Computed values

| compound | system | theory | remark | two-body interaction energy at 2 Å separation [eV] | two-body interaction energy at 2.2 Å separation [eV] | two-body interaction energy at 2.4 Å separation [eV] | two-body interaction energy at 2.6 Å separation [eV] | two-body interaction energy at 2.8 Å separation [eV] | two-body interaction energy at 3 Å separation [eV] |
|---|---|---|---|---|---|---|---|---|---|
| Ne + Hg system (two neutral atoms in free space) | lowest-energy state found, with respect to the isolated atoms | scalar-relativistic r2SCAN | not checked against measurements | 1.865 | 0.893 | 0.422 | 0.192 | 0.080 | 0.026 |